Calculated properties

GaCCl (P-3m1, no. 164), freestanding sheet, thickness 1 layer
functional: DFT (LDA)
work function Φ: 6.19 eV

TiS, slab model of the (11-20) surface, roughly 8 Å in thickness, outermost S sites occupied by Se
functional: BLYP
remark: doubtful
work function Φ: 3.57 eV